| compound | symmetry | functional | formation energy from the elements [eV atom⁻¹] |
|---|---|---|---|
| MnPd12Au5 | C2/m | r²SCAN | -0.14 |
| RhPtB | Pmn21, #31 | r²SCAN | -0.34 |